La2ZnSe4 (P21/m) / r²SCAN + spin-orbit coupling / hole-band spin splitting 0.00 meV / spin-splitting parameter α of the valence band 0.00 eV Å / conduction-band spin splitting Δ_c 0.00 meV / conduction-band spin-splitting coefficient α 0.00 eV Å
Ba3Pt8Sn (R3m) / r2SCAN / mean atomic volume 21 Å^3/atom